First-principles data

[hybrid DFT (HSE06)] WMoCSi [Pmm2, #25] (remark: doubtful: it includes the strain energy of another functional's geometry): formation energy from the elements = 0.06 eV/atom
[DFT (PBEsol)] Ga3AlSb3As [Cm]: formation energy from the elements = -0.16 eV/atom
[DFT (PBEsol)] Zr2CO [R3m, #160] (remark: doubtful: two programs disagree under PBEsol): formation energy from the elements = -1.84 eV/atom
[DFT (r2SCAN)] MgTa2S6 [C2/m]: formation energy from the elements = -1.05 eV/atom
[DFT (r2SCAN)] GaBP2 [Cm]: formation energy from the elements = -0.36 eV/atom
[DFT (r2SCAN)] Ta2Mo4C3N3 [P3m1, #156]: formation energy from the elements = -0.45 eV/atom
[r2SCAN+D3(BJ)-ATM] yttrium orthoniobate (YNbO4) [F-43m, #216]: formation energy from the elements = -3.11 eV/atom
[DFT-LDA] Ta2RuNi [P4/mmm, #123]: formation energy from the elements = -0.22 eV/atom
[DFT (PBEsol)] Sc2NaCuO4 [R-3m, #166], 1 + 1 superlattice: formation energy from the elements = -2.56 eV/atom
[TPSS] ordered Ge0.25Sn0.75S1.75Se0.25 [P3m1, #156] (remark: doubtful: it includes the strain energy of another functional's geometry): formation energy from the elements = -0.34 eV/atom
[PET-MAD-S 1.6 (machine-learned potential)] NbPt2 [I4/mmm]: formation energy from the elements = -0.73 eV/atom
[DFT (PBEsol)] LaSc2Ni [P4/mmm, #123]: formation energy from the elements = -0.20 eV/atom
[optB88-vdW] ordered TiPtS1.5Se2.5 [Pm, #6]: formation energy from the elements = -0.86 eV/atom
[DFT (r2SCAN)] ordered Cs0.2Rb0.4K0.4H [C2/m, #12]: formation energy from the elements = -0.26 eV/atom
[WC] Nb2Mn3Si [R-3m, #166]: formation energy from the elements = -0.43 eV/atom
[DFT (r2SCAN)] Mn4HgSTe4 [R3m] (remark: not the ground state): formation energy from the elements = -0.54 eV/atom
[DFT (r2SCAN)] SrRhGe2Si [I4mm, #107]: formation energy from the elements = -0.60 eV/atom
[DFT (r2SCAN)] Ba2SH2 [P-3m1, #164]: formation energy from the elements = -1.33 eV/atom
[OFR2] BaCdPt2Al [I-4m2, #119]: formation energy from the elements = -0.70 eV/atom
[rVV10] TiTeH2 [R-3m, #166]: formation energy from the elements = -0.37 eV/atom
[DFT-LDA] La2SbO2 [I4/mmm, #139]: formation energy from the elements = -2.93 eV/atom
[DFT-LDA] ordered Cd0.4Mg0.6S0.6Se0.4 [R3m, #160]: formation energy from the elements = -1.09 eV/atom
[DFT-LDA] Y3AlN [Pm-3m, #221]: formation energy from the elements = -1.13 eV/atom
[PET-MAD-S 1.6 (machine-learned potential)] K2InLiTeSe [I212121]: formation energy from the elements = -0.94 eV/atom
[hybrid DFT (HSE06)] WMo5 [Cmmm, #65]: formation energy from the elements = 0.00 eV/atom
[PET-MAD-S 1.6 (machine-learned potential)] ZrSnSi2CGe3 [Cm]: formation energy from the elements = 0.17 eV/atom
[DFT (PBEsol)] ordered SrZn0.5Cd0.5C2N4 [Amm2, #38]: formation energy from the elements = -0.43 eV/atom
[DFT (r2SCAN)] LiBaSb [P-6m2, #187]: formation energy from the elements = -1.09 eV/atom
[rSCAN] Cs2LiIrBr6 [P-3m1, #164] (remark: doubtful: it includes the strain energy of another functional's geometry): formation energy from the elements = -1.47 eV/atom
[RPA@r2SCAN] Ti2AlRh [P4/mmm]: formation energy from the elements = -0.54 eV/atom
[RPA@PBEsol] ScMnPt2 [I4/mmm] (remark: doubtful: it includes the strain energy of another functional's geometry): formation energy from the elements = -0.96 eV/atom
[MACE-MPA-0 (machine-learned potential)] Ti2RhCuAl2 [P-6m2]: formation energy from the elements = -0.55 eV/atom